Calculated properties

At the PBEsol on HSE06 geometries level, Mg on Si's site in 3C-SiC (F-43m) (3C polytype, charge 0, spin 1, about C3v symmetry, nucleus: Mg with 4 C at 2.04 to 2.14 Å, part of the defect, 2.13 Å from the atom with the most spin) (remark: the isotropic part lacks core polarization) shows an isotropic ²⁵Mg hyperfine coupling a of 2.91 MHz and an axial ²⁵Mg hyperfine coupling b (A∥ = a + 2b) of 1.40 MHz.
According to PBEsol on HSE06 geometries, a pair made of Al-site Ge and Al-site Mg (Ge_Al–Mg_Al) in α-alumina (charge -1, spin 1/2, about C3 symmetry, nucleus: Mg with 6 O at 1.95 to 2.11 Å, part of the defect, 2.72 Å from the atom with the most spin) (remark: this charge is never the stable one; the isotropic part lacks core polarization) has an isotropic ²⁵Mg hyperfine coupling a of 0.43 MHz and an axial ²⁵Mg hyperfine coupling b (A∥ = a + 2b) of -0.11 MHz.